hexagonal tungsten(IV) selenide (WSe2) (space group P63mc, No. 186), at 300 K by r2SCAN+rVV10 -> median free path (heat carriers) 170 nm, median speed (heat carriers) 2.6 km/s, median lifetime (heat carriers) 49 ps
orthorhombic AuSe2Y (space group Pmn21, No. 31) by r2SCAN and r2SCAN+rVV10 -> static permittivity 19.8
BaS3O9 (space group P21) by r²SCAN -> switching barrier upper bound 134 meV/atom, polar well depth upper bound 128 meV/atom, non-polar reference's energy above the crystal 128 meV/atom
tetragonal Cu2MgSe4Ti (space group I-42m, No. 121) by HSE06 + spin-orbit coupling -> undoped carriers of each sign (900 K) 9.7e+15 per cm³
triclinic O10P2Sn5 (space group P-1, No. 2) by r²SCAN -> rms displacement along one axis at 298 K (Sn) 0.134 Å, rms displacement along one axis at 298 K (P) 0.121 Å, rms displacement along one axis at 298 K (O) 0.143 Å
β-selenium(IV) oxide by r2SCAN and r2SCAN+rVV10 -> electronic permittivity 3.98, ionic permittivity 6.07, refractive index 2.00, birefringence 0.316, reflectance below the gap 0.111, electronic polarisability 4.97 Å³ per formula unit; vs observed: SeO2 (P42/mbc): refractive index = 1.76 (at 589 nm), size of the birefringence = 0.03 (at 589 nm)
monoclinic CeGeKSe4 (space group P21, No. 4) by r2SCAN+rVV10 -> nearest neighbours (Ge–Se) 2.32 Å, nearest neighbours (Ce–Se) 3.00 Å, nearest neighbours (K–Se) 3.32 Å
orthorhombic disodium tellurate (Na2TeO4) (space group Pbcn, No. 60), at 300 K by r²SCAN -> cubic forces at classical thermal displacements percent of harmonic 16, four phonon percent of heat carrying phonons scattering 20, tunnelling percent of conductivity 26
orthorhombic copper selenophosphate (Cu3PSe4) (space group Pmn21, No. 31) by r²SCAN -> highest phonon frequency 380 cm-1, highest longitudinal phonon frequency at gamma 379 cm-1, mean phonon frequency 164 cm-1, Debye temperature of the mean phonon frequency 314 K, widest phonon gap 119 cm-1, zero point energy 30.5 meV/atom
orthorhombic Cs2LiO4V (space group Cmc21, No. 36), at 300 K by r²SCAN -> median speed (heat carriers along the best direction) 1.6 km/s, median lifetime (heat carriers along the best direction) 5.5 ps
Ca3La4O9 (space group R3), holes by r2SCAN + spin-orbit coupling -> Seebeck coefficient at 600 K (doping 1e+18 per cm³) 768 μV/K, Seebeck coefficient at 600 K (doping 1e+19 per cm³) 569 μV/K, Seebeck coefficient at 600 K (doping 1e+20 per cm³) 371 μV/K, Seebeck coefficient at 600 K (doping 1e+21 per cm³) 175 μV/K
monoclinic F8In2Mg3 (space group C2/m, No. 12), electrons as charge carriers by r2SCAN + spin-orbit coupling -> Seebeck coefficient at 300 K (doping 1e+18 per cm³) -581 μV/K, Seebeck coefficient at 300 K (doping 1e+19 per cm³) -384 μV/K, Seebeck coefficient at 300 K (doping 1e+20 per cm³) -196 μV/K, Seebeck coefficient at 300 K (doping 1e+21 per cm³) -59 μV/K
monoclinic CoCu2O5Si (space group C2/m, No. 12), at 300 K by r2SCAN+U -> median speed (heat carriers along the best direction) 3.3 km/s, median lifetime (heat carriers along the best direction) 13 ps
tetragonal CrCu2S4 (space group I-42m, No. 121), p-type conduction by HSE06 + spin-orbit coupling -> Seebeck coefficient at 300 K (doping 1e+18 per cm³) 589 μV/K, Seebeck coefficient at 300 K (doping 1e+19 per cm³) 391 μV/K, Seebeck coefficient at 300 K (doping 1e+20 per cm³) 195 μV/K, Seebeck coefficient at 300 K (doping 1e+21 per cm³) 55 μV/K
hexagonal Al3LaPd2 (space group P6/mmm, No. 191) by r²SCAN -> superconducting gap 0.080 meV, London penetration depth 42 nm, coherence length 1300 nm, Sommerfeld coefficient with phonon enhancement 8.8 mJ/(K² mol of formula units), states of both spins at Fermi level 0.43 per eV per atom, plasma energy 5.6 eV
Ba3Sn2 (space group P43212), at 300 K by r²SCAN -> lattice thermal conductivity (a) 0.72 W/(m K), lattice thermal conductivity (b) 0.72 W/(m K), lattice thermal conductivity (c) 0.70 W/(m K)
tetragonal CuGeInSe4 (space group I-4, No. 82) by r2SCAN+rVV10 and r2SCAN -> strongest infrared line 209 cm-1, strongest infrared line's intensity 326 km/mol, total infrared intensity 1011 km/mol, highest polar longitudinal frequency 282 cm-1
monoclinic C12H24CaCl2N6O7 (space group C2, No. 5), electrons as charge carriers by r2SCAN + spin-orbit coupling (remark: The electrons are so heavy that they may hop rather than move in bands, which the calculation assumes) -> Seebeck coefficient at 300 K (doping 1e+18 per cm³) -753 μV/K, Seebeck coefficient at 300 K (doping 1e+19 per cm³) -555 μV/K, Seebeck coefficient at 300 K (doping 1e+20 per cm³) -356 μV/K, Seebeck coefficient at 300 K (doping 1e+21 per cm³) -149 μV/K
Hg2GeSiAs4 (space group I-4) by r2SCAN+rVV10 -> energy of formation -0.01 eV/atom
rhombohedral KNdTe2 (space group R-3m, No. 166), at 300 K by r2SCAN+rVV10 -> lattice thermal conductivity (a) 3.4 W/(m K), lattice thermal conductivity (b) 3.4 W/(m K), lattice thermal conductivity (c) 1.8 W/(m K)
monoclinic CrO6Se2 (space group P21/c, No. 14) by r2SCAN+U and HSE06 -> strongest infrared line 627 cm-1, strongest infrared line's intensity 1799 km/mol, total infrared intensity 11274 km/mol, highest polar longitudinal frequency 833 cm-1
SrAu2P4 (space group Fddd) by r²SCAN -> rms displacement along one axis at 0 K (Sr) 0.053 Å, rms displacement along one axis at 0 K (Au) 0.038 Å, rms displacement along one axis at 0 K (P) 0.052 Å
tetragonal gadolinium orthothiophosphate (GdPS4) (space group I41/acd, No. 142) by r²SCAN -> highest phonon frequency 598 cm-1, mean phonon frequency 249 cm-1, Debye temperature of the mean phonon frequency 478 K, widest phonon gap 124 cm-1, zero point energy 46.3 meV/atom, isochoric specific heat at 298 K 0.407 J/(g K)
τ-manganese aluminum by r²SCAN -> mean on site force constant (Mn) 137 N/m, mean on site force constant (Al) 134 N/m
cubic B6Co20Mn3 (space group Fm-3m, No. 225) by r²SCAN -> highest phonon frequency 575 cm-1, mean phonon frequency 275 cm-1, Debye temperature of the mean phonon frequency 527 K, widest phonon gap 104 cm-1, zero point energy 51.1 meV/atom, isochoric specific heat at 298 K 0.436 J/(g K)
orthorhombic B2O6S (space group Ibam, No. 72), at 300 K by r²SCAN -> frequency below which heat is carried in 100 nm grains (50%) 138 cm-1, frequency below which heat is carried in 100 nm grains (90%) 369 cm-1
orthorhombic N14P8Sr (space group Cmcm, No. 63) by r²SCAN -> nearest neighbours (P–N) 1.55 Å, nearest neighbours (Sr–N) 2.69 Å
Li4TaN3 (space group Ibca) by r²SCAN -> highest phonon frequency 879 cm-1, highest longitudinal phonon frequency at gamma 876 cm-1, mean phonon frequency 424 cm-1, Debye temperature of the mean phonon frequency 813 K, widest phonon gap 19 cm-1, zero point energy 78.8 meV/atom
monoclinic CoMn2S4 (space group C2/m, No. 12) by r²SCAN -> vibrational free energy (50 K) 36 meV/atom, vibrational free energy (100 K) 34 meV/atom, vibrational free energy (200 K) 18 meV/atom, vibrational free energy (298 K) -8 meV/atom, vibrational free energy (600 K) -129 meV/atom, vibrational free energy (1000 K) -349 meV/atom
orthorhombic La4O4Se3 (space group Amm2, No. 38) by r2SCAN + spin-orbit coupling -> undoped Seebeck coefficient (900 K) -289 μV/K
orthorhombic In2MoO8Sb (space group Cmmm, No. 65), at 600 K by r2SCAN+U -> lattice thermal conductivity 11 W/(m K), isotopically pure lattice thermal conductivity 11 W/(m K), lattice thermal conductivity in 100 nm grains 7.9 W/(m K), lattice thermal diffusivity 3.4 mm²/s, isochoric heat capacity 3.14 MJ/(m³ K), heat capacity weighted anharmonic linewidth percent of frequency 3.0
Y3AlC (space group Pm-3m) by HSE06 + spin-orbit coupling -> undoped carriers of each sign (300 K) 9.3e+19 per cm³, undoped carriers of each sign (600 K) 1.3e+20 per cm³, undoped carriers of each sign (900 K) 2.1e+20 per cm³